Simulation summary

With transition-state theory on optB88-vdW//r2SCAN+rVV10 (no better than guessing on published processes), we obtain for the initial uptake of (diisopropylamino)silane with no inhibitor on bare Cu(111) versus amorphous SiO2 with 4.1 OH per nm² (precursor at 10 Pa) (remark: r2SCAN+rVV10 missed its lab check on sticking probabilities; first steps on ideal surfaces, not a film's selectivity; one patch of a glass that a learned potential made; the reference surface relaxed to a lower form; the slab has a lower form; this approach missed its lab check on selectivity; uptake on Cu(111) may be too high) a lg of the substrate-to-substrate uptake rate ratio, Cu(111) divided by SiO2, T = 150 °C of 0.0, a lg of the substrate-to-substrate uptake rate ratio, Cu(111) divided by SiO2, T = 250 °C of 0.0 and a lg of the substrate-to-substrate uptake rate ratio, Cu(111) divided by SiO2, T = 350 °C of 0.1.